Simulation summary

SiO2/4H-SiC(1-100) interface with one nearby Si atom replaced by C, mixed C/O coordination (1 C, 3 O), 0.3 Å inside a-SiO2 from interface 1
functional: HSE06
remark: one site in one model; shallow levels aren't counted; includes a wider rearrangement of the stack; involves a charge that breaks a bond of the interface's own
thermodynamically stable charge state with EF at the 4H-SiC valence band maximum: 0.00 e
thermodynamically stable charge state with the Fermi level at the 4H-SiC CBM: -2 e